Task: estimate the r2SCAN+rVV10 result for AlMe3 adsorbed on α-cristobalite SiO2(101) with 4.9 NH2 per nm² (intact molecule, surface coverage 0.61 nm^-2) (remark: not checked against measurements; counts from the monomer, though the vapour can be largely dimers; the surface is metastable, as it has a lower form).
Answer: adsorption energy E_ads (negative = exothermic) -1.53 eV

Task: estimate the HSE06-D3//r2SCAN+rVV10 result for Si2H6-adsorbed hydroxylated m-HfO2 (-111) surface, 2.3 bridging and 2.3 terminal OH groups/nm² (intact molecule, surface coverage 0.76 nm^-2) (remark: not checked against measurements).
Answer: adsorption energy E_ads (negative = exothermic) -0.97 eV